First-principles data

PBEsol on HSE06 geometries run on monoclinic hafnium(IV) oxide, W at the Hf position next to C at the O position, charge -2, spin 1, on the O site with 4 Hf at a mean 2.20 Å, about C1 symmetry, nucleus: Hf with 7 O at 2.02 to 2.31 Å, 3.29 Å from the atom with the most spin finished: site spin magnetisation (Voronoi-cell integration) = 0.005 electrons
r2SCAN on HSE06 geometries run on 4H-carborundum, B at the Si position next to Al at the Si position, 4H polytype, charge -1, spin 1/2, on the hexagonal site of Si and the quasi-cubic site of Si, about Cs symmetry, nucleus: C with 4 Si at 1.88 to 1.90 Å, 2.94 Å from the atom with the most spin, mean of 2 alike finished: site spin magnetisation (Voronoi-cell integration) = 0.048 electrons